Computed values

When Ti₄V₃Mn₅ (space group Amm2, #38) is calculated with DFT-PBE, the formation energy is -0.23 eV per atom.
We ran PET-MAD-S 1.6 (machine-learned potential) on InTl3C3 (space group P-6m2) and found that its formation energy is 1.40 eV per atom.
When Ce₂TiO₆ (space group P-3m1, #164) is calculated with optB88-vdW (remark: doubtful: it includes the strain energy of another functional's geometry), the formation energy is -3.47 eV per atom.
We ran SevenNet-0 (machine-learned potential) on a sheet of Al4Te2SeS and found that its formation energy is -0.53 eV per atom.
When BaPbTi₂O₆ (space group R3m, #160) is calculated with SevenNet-l3i5+D3(BJ) (machine-learned potential), the formation energy is -2.77 eV per atom.
We ran DFT-PBE on LiCd (space group P-6m2) and found that its formation energy is -0.17 eV per atom.
We ran PET-OMAD-S (machine-learned potential) on TaNbSb2 (space group Imm2) and found that its formation energy is -0.13 eV per atom.
We ran DFT (LDA) on CaInAs (space group P6₃/mmc, #194) and found that its formation energy is -0.55 eV per atom.